1. w-AlN with 8.33% P on the anion sublattice, relaxed lattice, Al48P4N44 simulation cell: LDA longitudinal sound speed along c at open circuit 10.76 km/s